At the SCAN level, ScLuAl2O6 [I-42m] (remark: doubtful: it includes the strain energy of another functional's geometry) shows a formation energy of -3.54 eV/atom.
According to optB88-vdW, Cd4S2SeTe [P4mm] has a formation energy of -0.55 eV/atom.
At the GGA-PBEsol level, InB3N3As [P3m1] shows a formation energy of -0.10 eV/atom.
According to GGA-PBE, BaNi2As2 [C2/m] has a formation energy of -0.65 eV/atom.
At the MACE-MPA-0 (machine-learned potential) level, MgZnGe2O4 [Cm] shows a formation energy of -1.56 eV/atom.
At the DFT-LDA level, NaBi2 [Fd-3m] shows a formation energy of -0.12 eV/atom.
At the GGA-PBEsol level, Sc5AlN6 [P-3m1] shows a formation energy of -1.92 eV/atom.
At the PET-OMat-S (machine-learned potential) level, CrTiNbN3 [P-3m1] shows a formation energy of -1.04 eV/atom.
According to PBE+D3(BJ), Ga6TeSe2S3 [Cm] has a formation energy of -0.58 eV/atom.
According to GGA-PBEsol, ordered AlSb0.75As0.25 [P-43m] has a formation energy of -0.14 eV/atom.
At the r²SCAN level, ordered Hf0.5Ti0.5Si2 [P2/c] (remark: doubtful: it includes the strain energy of another functional's geometry) shows a formation energy of -0.47 eV/atom.
According to PET-OMAD-S (machine-learned potential), Y3InGa2N6 [P3m1] has a formation energy of -0.89 eV/atom.
According to GGA-PBE, PdRuSi2 [Pmc21] has a formation energy of -0.61 eV/atom.
At the PET-OMat-S (machine-learned potential) level, CuMn7C2 [P4/mmm] shows a formation energy of 0.07 eV/atom.
At the TPSS level, ordered NiS0.5Se0.5 [R-3m] shows a formation energy of -0.15 eV/atom.
According to MACE-MPA-0 (machine-learned potential), LuMn2Si2 [I4/mmm] has a formation energy of -0.66 eV/atom.